We ran DFT-r2SCAN on Cu$_{5}$Na$_{2}$O$_{14}$Si$_{4}$ (P-1) and found that its net spin moment is 0.00 μB/atom.

We ran DFT-r2SCAN on Ba$_{3}$O (R-3) and found that its net spin moment is 0.27 μB/atom.

We ran r²SCAN+U+rVV10 on O$_{3}$SiTi (C2/m) (remark: the magnetic order is undecided) and found that its net spin moment is 0.00 μB/atom.

We ran DFT-HSE06 on Bi$_{8}$LaNi$_{8}$Pr$_{7}$ (F-43m) (remark: 4f moments left out) and found that its net spin moment is 0.00 μB/atom.

We ran DFT-r2SCAN on Gd$_{3}$InSi (I4/mcm) and found that its net spin moment is 0.00 μB/atom.

We ran r²SCAN+rVV10 on Ba3BiP (P21/c) and found that its net spin moment is 0.00 μB/atom.

When Ba$_{8}$O$_{48}$PbSr$_{8}$Ti$_{15}$ (Imm2) is calculated with r²SCANh, the net spin moment is 0.00 μB/atom.

When Al$_{10}$V (Fd-3m) is calculated with DFT-r2SCAN, the net spin moment is 0.00 μB/atom.

When huntite-type Al$_{3}$B$_{4}$O$_{12}$Tm is calculated with r²SCAN+rVV10 (remark: 4f moments left out), the net spin moment is 0.00 μB/atom.

When B$_{2}$CaMnO$_{5}$ (P2$_{1}$/c) is calculated with r²SCAN+U, the net spin moment is 0.00 μB/atom.

We ran DFT-r2SCAN on AlLa$_{3}$O$_{6}$ (R-3) and found that its net spin moment is 0.00 μB/atom.

We ran r²SCAN+rVV10 on NaCl-type SY and found that its net spin moment is 0.00 μB/atom.

When Mg$_{3}$P$_{2}$ (P-3m1) is calculated with r²SCAN+rVV10, the net spin moment is 0.00 μB/atom.

We ran r²SCAN+rVV10 on rock-salt OZn (Fm-3m) and found that its net spin moment is 0.00 μB/atom. As measured, OZn (P63mc) has a saturation moment per atom of 0.0045 μB (298 K, defect-induced magnetism, 480 nm thick film, maximum versus thickness; bulk is diamagnetic, SQUID magnetometry).

When Ge$_{3}$LiSbTe$_{5}$ (R3m) is calculated with DFT-r2SCAN, the net spin moment is 0.00 μB/atom.

We ran revTPSS on Ti3P-type Nb$_{3}$Si (P4$_{2}$/n) and found that its net spin moment is 0.00 μB/atom.

When EuPb (P4/mmm) is calculated with DFT-r2SCAN, the net spin moment is 0.00 μB/atom.

We ran DFT-r2SCAN on Na$_{8}$O$_{18}$Si$_{7}$ (R-3m) and found that its net spin moment is 0.00 μB/atom.

When As$_{7}$Hg$_{8}$P$_{8}$Tc (P1) is calculated with r²SCAN+rVV10, the net spin moment is 0.00 μB/atom.

When I$_{4}$K$_{6}$O (R-3c) is calculated with DFT-r2SCAN, the net spin moment is 0.00 μB/atom.

When ZnHf3N2 (P63/mmc) is calculated with DFT-r2SCAN, the net spin moment is 0.00 μB/atom.

We ran DFT-PBEsol on YHfSn (I4/mmm) and found that its net spin moment is 0.00 μB/atom.

When AsIn$_{4}$Sb$_{3}$ (P-43m) is calculated with r²SCAN+rVV10, the net spin moment is 0.00 μB/atom.

We ran DFT-r2SCAN on KP$_{3}$Zn$_{4}$ (P4/mmm) and found that its net spin moment is 0.00 μB/atom.